First-principles data

- zinc-blende GaAs, complex of a gallium monovacancy and sulfur replacing arsenic, charge 0, spin 1, about Cs symmetry, nucleus: As with 3 Ga at 2.44 to 2.46 Å, with the most spin, mean of 2 alike: PBEsol on HSE06 geometries (remark: the ground state is unsure; the isotropic part lacks core polarization; in a test radical the isotropic part was over 25% off the all-electron value) isotropic hyperfine coupling to arsenic-75 133 MHz, ⁷⁵As anisotropic hyperfine constant b (A∥ = a + 2b) 45.4 MHz